Simulation summary

1. hydroxylated (101) surface of α-cristobalite SiO2, 4.9 OH nm⁻², all single silanols, reaction O-AlMeCl* + OH → O-AlCl(OH)* + Me (ligand's substitution by a radical; following O-H* + AlMe2Cl → O-AlMeCl* + CH4; the grafted Al is bonded to one O and one OH of the surface), 1.63 nm² cell: r²SCAN+rVV10 (remark: the saddle may be that of another motion; the surface has already gained unpaired spins) difference in zero-point energy between the transition state and the adsorbed state 0.04 eV
2. (100) silicon with a 2×1 dimer reconstruction and every dimer atom singly Br-terminated, etch step (*Si)2(*SiBr)SiBr + Cl2(g) → (*Si)2SiBrCl + *SiBrCl (Cl2 breaking the Si-Si dimer bond), 1.18 nm² cell: r²SCAN+rVV10 change in zero-point energy from the adsorbed reactant to the transition state -0.01 eV, zero-point energy correction to the TS energy with respect to the isolated reactants 0.00 eV, zero-point contribution to the adsorption energy of the reactant 0.01 eV, ΔE_ZPE for forming the product from the separated reactants 0.04 eV